Simulation summary

* clean ruthenium (0001) versus OH-terminated amorphous SiO₂ (4.1 OH/nm²), initial uptake of (1,3-cyclohexadiene)(p-cymene)ruthenium with no inhibitor, P_prec = 10 Pa: transition-state theory on rev-vdW-DF2//r²SCAN+rVV10 (no better than guessing on published processes) (remark: this method missed its lab check on sticking probabilities; first steps on ideal surfaces, not a film's selectivity; one patch of a glass that a learned potential made; the limits are for a further step that takes 1 s or no time; the slab has a lower form; this approach missed its lab check on selectivity; uptake on Ru(0001) may be too high; uptake on SiO2 may be too low) minimum log10 ratio of the uptake rate on Ru(0001) to that on SiO₂ at 150 °C 3.1, minimum log10 ratio of the uptake rate on Ru(0001) to that on SiO₂ at 250 °C 3.9, minimum log10 ratio of the uptake rate on Ru(0001) to that on SiO₂ at 350 °C 4.4, upper limit of log10 of the uptake rate on Ru(0001) over that on SiO₂ at 150 °C 9.8, upper limit of log10 of the uptake rate on Ru(0001) over that on SiO₂ at 250 °C 11.8, upper limit of log10 of the uptake rate on Ru(0001) over that on SiO₂ at 350 °C 12.4